According to rVV10, K2ThI6 (P-31m) has a C33 of 17.32 GPa, a C44 of 3.32 GPa and a VRH Poisson's ratio of 0.339.
At the r²SCAN level, tetragonal Ti3FeRh2 (P4/mmm, tetragonal) shows a heat of formation of -0.61 eV/atom.
At the rigid-ion Morse (force field) level, tetragonal MgZn2O3 (I4/mmm, tetragonal) (-1.6% biaxial strain in the (001) plane) shows an E_strain of 5.442 meV/atom and a mean in-plane stress σ_∥ (positive = tensile) of -6.177 GPa.
At the r²SCAN level, hexagonal SrNiP (P-6m2, hexagonal) (remark: without LO-TO splitting) shows a highest optical phonon frequency at Γ of 323 cm^-1.
At the LDA level, CaMgRh2Ge2 (P-3m1) shows a heat of formation of -0.71 eV/atom.
At the PBEsol level, tetragonal TiVGe (I4/mmm, tetragonal) shows a heat of formation of -0.63 eV/atom.
At the PBEsol+D3(BJ) level, tetragonal ordered Ga0.4Al0.6Sb (I-4m2, tetragonal) shows a cell volume per atom of 28.5 A^3/atom.
At the WC level, hexagonal Sc2CSb (P63/mmc, hexagonal) shows an electronic density of states near the Fermi level (within about 0.2 eV) of 0.293 states/eV per atom.